First-principles data

monoclinic ZrO2, pair made of a substitutional fluorine impurity at the oxygen site and a substitutional hafnium impurity at the zirconium site, charge 0, spin 1/2, on the O site with 3 Zr at a mean 2.09 Å, about C1 symmetry, nucleus: Zr with 7 O at 2.07 to 2.26 Å, 3.39 Å from the atom with the most spin by r2SCAN on HSE06 geometries (remark: hardly checked against measurements for such a metal; the orbital term is left out, and may be large; the isotropic part lacks core polarization; in a test radical the isotropic part was over 25% off the all-electron value) => axial hyperfine parameter b of ⁹¹Zr (defined by A∥ = a + 2b) 1.13 MHz
stibnite Sb2S3 [Pnma], H on S's site, on the 4c site with 3 Sb neighbours at a mean 2.75 Å by DD-RSH-CAM (remark: this method missed its lab check) => (+/-) CTL above the VBM 1.31 eV, (+/-) CTL below the CBM 0.50 eV